Calculated properties

1. ZrMo2Mn9 (Cm): r2SCAN meta-GGA states at the Fermi level per eV per atom of its element (Zr 4d) 0.61, states at the Fermi level per eV per atom of its element (Mo 4d) 0.90, states at the Fermi level per eV per atom of its element (Mn 3d) 0.50
2. Fe2GaCl8 (Cm): r²SCAN + SOC magnetic anisotropy constant 0.14 MJ/m³, magnetic anisotropy energy 0.12 meV per magnetic atom, magnetic anisotropy field 0.94 T, magnetic hardness parameter 1.12, bound on the energy product 28 kJ/m³, spin magnetisation 0.38 T
3. ScMg2Ir2 (Cmmm): r2SCAN meta-GGA interband ε2 (0.5 eV) 26, interband ε2 (0.75 eV) 24, interband ε2 (1 eV) 25, interband ε2 (1.25 eV) 22, interband ε2 (1.5 eV) 28, interband ε2 (2 eV) 18
4. ZnGa2Sn2 (P4/mbm): r2SCAN meta-GGA mean Bader charge (Zn) -0.03 e, mean Bader charge (Ga) -0.01 e, mean Bader charge (Sn) 0.02 e
5. Zr2PTe (R3m): r2SCAN meta-GGA formation energy -1.30 eV/atom
6. FeC6O2N6H8 (C2/m): r²SCAN+rVV10 mean Bader charge (Fe) 1.59 e, mean Bader charge (C) 1.31 e, mean Bader charge (O) -1.21 e, mean Bader charge (N) -1.43 e, mean Bader charge (H) 0.20 e
7. ordered Rb0.5Li0.5GaH4 (R-3): r2SCAN meta-GGA electron effective mass 0.65 m_e
8. Cs7Fe4Te8 (Cc): r²SCAN+rVV10 mean Bader charge (Cs) 0.76 e, mean Bader charge (Fe) 0.60 e, mean Bader charge (Te) -0.97 e